[r2SCAN] Au2Cs4Pt (No. 122): crystal density = 6.33 g/cm3, energy above the convex hull of competing phases = 40 meV atom⁻¹, crystal binding energy relative to isolated atoms = 2.42 eV atom⁻¹
[r2SCAN+rVV10] Cs2NaCmBr6 (No. 225): cell volume per atom = 36.2 Å^3/atom
[r2SCAN] tetragonal spinel Mn2O4Zn: crystal density = 5.28 g/cm3, energy above the convex hull of competing phases = -14 meV atom⁻¹, crystal binding energy relative to isolated atoms = 4.75 eV atom⁻¹; vs experiment: density 5.18 g/cm³ (hetaerolite)
[r2SCAN] B6CaO10 (No. 6): net magnetic moment μ = 0.00 μB per atom
[r2SCAN] alpha-AlLiO4Si (No. 146): crystal density = 2.67 g/cm3, energy above the convex hull of competing phases = -24 meV atom⁻¹, crystal binding energy relative to isolated atoms = 6.07 eV atom⁻¹; vs experiment: AlLiO4Si (eucryptite): density 2.667 g/cm³
[r2SCAN] Bi2Gd (No. 129): cell volume per atom = 31.0 Å^3/atom
[r2SCAN0] BeCl2 (No. 199): computed minimum vertical gap between the valence and conduction bands = 9.25 eV, crystal density = 0.56 g/cm3; vs experiment: BeCl2 (orthorhombic, Ibam): density 1.899 g/cm³ (298 K)
[r2SCAN+rVV10] P2SiZn (No. 115): net magnetic moment μ = 0.00 μB per atom
[r2SCAN] MnPtP (Pnma): cell volume per atom = 14.7 Å^3/atom
[r2SCAN+rVV10] ClInSe (No. 164): net magnetic moment μ = 0.00 μB per atom
[r2SCAN] Mg2Rh4H11 (I4/mmm): cell volume per atom = 8.9 Å^3/atom
[r2SCAN+rVV10] Mg3O8 (No. 166): computed E_g = 0.22 eV
[PBE] Sr2FeF6 (Cmce): maximum local magnetic moment = 3.35 Bohr magnetons, magnetization = 0.33 T, energy of the lowest non-ferromagnetic order relative to the ferromagnetic state = 0.0 meV per magnetic atom
[r2SCAN] CCuZr2 (No. 194): net magnetic moment μ = 0.00 μB per atom
[r2SCAN] Ba2K2O12W3 (No. 1): energy above the convex hull of competing phases = 57 meV atom⁻¹
[r2SCAN+rVV10] As2Mg4Mn2Te3 (No. 166): heat of formation = -0.79 eV atom⁻¹
[PBEsol] cubic TeZn: crystal density = 5.74 g/cm3; vs experiment: density 5.65 g/cm³ (zincblende, 300 K)
[r2SCAN+rVV10] CdLa2O6Pt (No. 14): net magnetic moment μ = 0.00 μB per atom
[r2SCAN+U] FFr4MnO4 (No. 11): computed minimum vertical gap between the valence and conduction bands = 1.89 eV
[r2SCAN] BaCaO6Ti2 (No. 146): net magnetic moment μ = 0.00 μB per atom
[r2SCAN+rVV10] Br6CuNaPd (No. 146): heat of formation = -0.63 eV atom⁻¹
[r2SCAN] MnNiSe2 (No. 164): energy above the convex hull of competing phases = 6 meV atom⁻¹
[r2SCAN] Cl3CsNb (No. 194): cell volume per atom = 28.4 Å^3/atom
[r2SCAN] Mn4WN5 (P21): maximum local magnetic moment = 3.74 Bohr magnetons, magnetization = 0.09 T, energy of the lowest non-ferromagnetic order relative to the ferromagnetic state = -248 meV per magnetic atom